First-principles data

According to DFT-r2SCAN, the orthorhombic BaZnIn₄(110) surface in #63 (9.0 Å film) has a mean distance to the nearest neighbour of 2.948 Å, a distance between the film's outermost nuclei of 7.985 Å and a shortest distance between two atoms of 2.704 Å.